[PBE] TlBi2 (P6/mmm), neutral Bi on the Tl site (Bi(Tl)), bismuth-rich, 36 atoms/cell: defect formation energy = 0.6 eV
[PET-MAD-S 1.6 (machine-learned potential)] In3GaSe2S2 (P3m1), neutral S-on-Se antisite (site 2 of 2), 32-atom cell, from the pure elements (remark: doubtful: it includes the strain energy of another functional's geometry): defect formation energy = -0.2 eV
[PBEsol] InGa2As3 (P3m1), neutral Ga on the As site (Ga(As)) (site 3 of 6), 36-atom cell, chemical potentials of the pure elements (remark: doubtful: it includes the strain energy of another functional's geometry): defect formation energy = 2.0 eV
[PET-OMat-S+D3(BJ) (machine-learned potential)] magnesium germanium nitride (MgGeN2) (P3m1), neutral Ge on the Mg site (Ge(Mg)), 36-atom cell, chemical potentials of the pure elements: defect formation energy = 1.7 eV
[optB88-vdW] SnGe4SeTe4 (Cm), neutral Te monovacancy (V(Te)) (site 1 of 4), 30-atom cell, chemical potentials of the pure elements (remark: doubtful: it includes the strain energy of another functional's geometry): defect formation energy = 2.4 eV
[LDA] ZrPtSi2 (Pmma), neutral Pt monovacancy (V(Pt)), 32-atom cell, chemical potentials of the pure elements: defect formation energy = 2.1 eV
[LDA] Na2Li2Ba3SrH12 (P-4m2), neutral Ba on the Na site (Ba(Na)), 40-atom cell, chemical potentials of the pure elements (remark: doubtful: it includes the strain energy of another functional's geometry): defect formation energy = 1.6 eV
[SCAN] Ru3IrNi2Al6 (P4mm), neutral Al monovacancy (V(Al)) (next to 6 Al, 2 Ir, 2 Ni and 4 Ru), 24-atom cell, chemical potentials of the pure elements (remark: doubtful: it includes the strain energy of another functional's geometry): defect formation energy = 4.4 eV
[PBEsol+D3] NaAgO (I4/mmm), neutral Ag-on-Na antisite, 36-atom cell, from the pure elements (remark: doubtful: it includes the strain energy of another functional's geometry): defect formation energy = 2.4 eV
[PBE] molybdenum mononitride (MoN) (P6_3/mmc), neutral Mo monovacancy (V(Mo)) (site 2 of 2), nitrogen-rich, 32 atoms/cell: defect formation energy = -0.9 eV
[PET-OMat-S (machine-learned potential)] Mo3TlTe3 (P6_3/m), neutral Te on the Mo site (Te(Mo)), 28-atom cell, chemical potentials of the pure elements: defect formation energy = 2.4 eV
[r²SCAN] Mo3Ag (P2/m), neutral N at an interstitial site (N(i)), molybdenum-rich, 24 atoms/cell: defect formation energy = -0.7 eV
[r²SCAN] Ru11Rh (Amm2), neutral H at an interstitial site (H(i)), ruthenium-rich, 36 atoms/cell: defect formation energy = 0.3 eV
[rev-vdW-DF2] GaAl2PAs2 (P3m1), neutral Cu at an interstitial site (Cu(i)), 24-atom cell, chemical potentials of the pure elements (remark: doubtful: it includes the strain energy of another functional's geometry): defect formation energy = 1.9 eV
[SCC-DFTB (tight binding)] elemental silicon (Si), neutral single vacancy (V(Si)), 32-atom cell, chemical potentials of the pure elements (remark: doubtful): defect formation energy = 4.5 eV [lab value: Si (Fd-3m): vacancy formation energy 3.6 eV (error 0.5 eV)]
[PBE] In3PAs2 (Imm2), neutral In vacancy (next to 3 As and 1 P), 30-atom cell, from the pure elements: defect formation energy = 3.6 eV